Computed values

When BuNH2 adsorbed on bare monoclinic WO3(001) (not dissociated, surface concentration 0.92E14 cm-2) is calculated with r2SCAN+rVV10, the shortest adsorbate–surface N–W distance is 2.34 Å, the shortest H···O hydrogen-bond distance (adsorbate N-H donor) is 2.10 Å, the largest Δd(C-N) on adsorption is 0.027 Å and the largest adsorption-induced change in C-C bond length is -0.012 Å. We ran rev-vdW-DF2 on N$_{2}$O on clean W(110) (not dissociated, surface concentration 0.88E14 cm-2) (remark: at best metastable, as a reacted form is lower in r2SCAN+rVV10) and found that its shortest adsorbate–surface N–W distance is 2.05 Å.